Ag2AuPd (Pmm2) (-3% equibiaxial strain in (001)) was studied in EAM (force field), where its energy difference ΔE with respect to the unstrained lattice equals 17.93 meV/atom and its average in-plane normal stress (+ tensile, − compressive) equals -6.022 GPa.
θ-CuAl2 (I4/mcm) was studied in LDA (VWN), where its density of states within about 0.2 eV of the Fermi energy equals 0.348 states/eV per atom.